Calculated properties

With r2SCAN+rVV10, we obtain for TiO<sub>2</sub>:Sc,Li (rutile, 2 Sc_Ti + 2 Li_i in 8 f.u.) (lowest arrangement found, stress-free, space group C2) (remark: not checked against measurements) an O weight at the valence band maximum (VBM) of 0.98, a proportion of the conduction band edge derived from titanium states of 0.91 and a proportion of the conduction band edge derived from oxygen states of 0.06.
With rev-vdW-DF2//r2SCAN+rVV10, we obtain for the reaction Hf* + 4 Cl* + NMe3(g) → Hf vacancy + HfCl4(NMe3)(g) at a top Hf atom (originally bonded to 4 O and 3 Cl) on chlorinated (-111)-oriented slab of monoclinic HfO<sub>2</sub> with 9.2 × 10¹⁴ chlorine atoms per cm² (1.31 nm² cell) (remark: not checked against measurements; includes the strain of a crowded layer; may include a rearrangement of the surface) an overall reaction energy, normalised to the number of atoms removed of -0.15 eV.
Calculations on nitrogen substituting for oxygen in β-Ga<sub>2</sub>O<sub>3</sub> [C2/m, no. 12] (charge 0, spin 1/2, on the O site with 3 Ga at a mean 1.87 Å, about Cs symmetry, nucleus: Ga with 6 O at 1.94 to 2.09 Å, 3.47 Å from the atom with the most spin) with r2SCAN on HSE06 geometries yield a ⁶⁹Ga quadrupole coupling constant of 9.93 MHz and a Voronoi spin population of the atom of -0.001 electrons.
With r2SCAN+rVV10//rev-vdW-DF2, we obtain for the reaction MoO2I2(g) + 2 SiH4(g) → Mo(s) + 2 SiO(g) + 4 H2(g) + 2 I(g) (remark: this method missed its lab check, putting depositions too far uphill) an electronic contribution to the reaction energy of 6.10 eV, a thermodynamic driving force as ΔG of reaction at 200 °C, each gas at 1 bar of 3.15 eV, a thermodynamic driving force as ΔG of reaction at 300 °C, each gas at 1 bar of 2.57 eV and a thermodynamic driving force as ΔG of reaction at 400 °C, each gas at 1 bar of 1.99 eV.
Calculations on an isolated 0.75 nm thick (110) slab of CoSi<sub>2</sub> [Fm-3m, no. 225] (4 atomic layers, with 5 F atoms/nm² adsorbed in an ordered layer on the top face, 300 K, current along [001]) with RPBE on rescaled r2SCAN geometries (remark: not checked against measurements) yield a ballistic conductance per unit width for a Fermi level shift of -0.2 eV of 3.66 G₀/nm, a ballistic conductance per unit width for a Fermi level shift of -0.1 eV of 3.43 G₀/nm, a ballistic conductance per unit width for a Fermi level shift of +0.1 eV of 3.39 G₀/nm and a ballistic conductance per unit width for a Fermi level shift of +0.2 eV of 3.14 G₀/nm.
With ωB97M-V//ωB97X-D3(BJ), we obtain for gaseous TiF3(NHMe2) (name: (dimethylamine)trifluorotitanium) (remark: not checked against measurements; a ground state's spin is unsure; spin-contaminated) an EA_ad of 0.06 eV.
With harmonic transition-state theory on r2SCAN+rVV10//rev-vdW-DF2, we obtain for CHC(O)O(ads) → CC(O)O(ads) + H(ads) on the Ir(211) surface (remark: the same calculation in rev-vdW-DF2 missed its lab check on barriers; the saddle has no imaginary mode on a rigid slab; the saddle is mainly another motion than the bond's breaking) a base-10 logarithm of the forward reaction rate constant in s⁻¹ at 200 °C of 3.2, a base-10 logarithm of the forward reaction rate constant in s⁻¹ at 300 °C of 4.9, a base-10 logarithm of the forward reaction rate constant in s⁻¹ at 400 °C of 6.2 and a log10 of the reverse reaction rate per site in s⁻¹ at unit coverages and 300 °C of -1.2.
With harmonic transition-state theory on r2SCAN+rVV10//rev-vdW-DF2, we obtain for the reaction CHCC* → CH* + C2* on Al/Rh-terminated RhAl(110) (remark: the same calculation in rev-vdW-DF2 missed its lab check on barriers) a base-10 logarithm of the forward reaction rate constant in s⁻¹ at 200 °C of -1.0, a base-10 logarithm of the forward reaction rate constant in s⁻¹ at 300 °C of 1.4, a base-10 logarithm of the forward reaction rate constant in s⁻¹ at 400 °C of 3.2 and a log10 of the reverse reaction rate per site in s⁻¹ at unit coverages and 300 °C of 2.0.
Calculations on an O atom (bonded to 4 Zn; 2.85 Å from the defect) at an O vacancy holding one H (charge -1; as H on metal; the missing O was bonded to 2 Ga and 1 Zn; nearest metals Zn at 1.6 Å, Ga at 1.8 Å, Zn at 3.0 Å, Ga at 3.2 Å and Zn at 3.3 Å) in a-Ga-Zn-O (cation ratio Ga:Zn = 1:2) with LAK on r2SCAN geometries (remark: such values missed their lab check; a learned potential made the glass; metals trap two of the electrons, and in HSE06 such forms are almost never as stable as charge +1) yield a C_Q(¹⁷O) of -1.89 MHz.
Calculations on dissociative electron ionisation of an isolated WCl<sub>5</sub>(NCO) molecule into WCl<sub>4</sub>(NCO)⁺, atomic chlorine and 2 outgoing electrons with PBE0-D3(BJ)//ωB97X-D3(BJ) (remark: not checked against measurements) yield a minimum energy thermochemically required for the reaction at 0 K of 10.57 eV.
With RPBE//r2SCAN+rVV10, we obtain for the reaction AlMe2(OiPr) → C5H12AlO* + H* (by C-H scission, on the surface's metal atoms; AlMe2(OiPr) = isopropoxodimethylaluminium) on bare (100) face of TiN (1.16 nm² cell) (remark: not checked against measurements) a ΔE, separated reactants → adsorbed products of 0.52 eV.
Calculations on loss of F⁺ from gas-phase CF<sub>2</sub>Br<sub>2</sub>⁺ leaving neutral CFBr<sub>2</sub> with ωB97M-V//ωB97X-D3(BJ) (remark: not checked against measurements) yield a ΔE<sub>diss</sub>(0 K) of 11.74 eV.